DFT results

| Crystal | Space group | System | Theory | Remark | Binding energy E_b between the vacancy and the S interstitial (zero-point vibrations omitted, positive if binding is favourable) [eV] | S–vacancy binding energy (relative to interstitial S, positive for attraction, with r2SCAN ZPE correction) [eV] |
|---|---|---|---|---|---|---|
| iridium oxide | P4_2/mnm | S bound to the O vacancy, S next to 3 Ir and 1 O | r²SCAN+rVV10 on rescaled r²SCAN geometries | not checked against measurements | 5.42 | 5.44 |